First-principles data

At the PBEsol level, Mo6NiS8 (space group R-3) shows a total magnetic moment per atom of 0.04 μ_B/atom.
At the revPBE level, NbO4Ti (space group Imm2) shows a total magnetic moment per atom of 0.13 μ_B/atom.